WMn2O7 (space group C2/m, No. 12) | r²SCAN+U+rVV10 | atomic volume: 12.0 Å3/atom
Sb2Te3 (space group Pbcn) | DFT-r2SCAN | net spin moment: 0.00 Bohr magnetons per atom